formula  case  theory  remark  segregation energy from substitutional solution in bulk copper (negative when the solute is bound) [eV]
Hf at the fcc Cu Σ17(410)[001] symmetric tilt grain boundary  substituting for Cu 2.2 Å from the boundary plane, one solute atom per 0.79 nm²  DFT-r2SCAN  this method missed its lab check  -0.23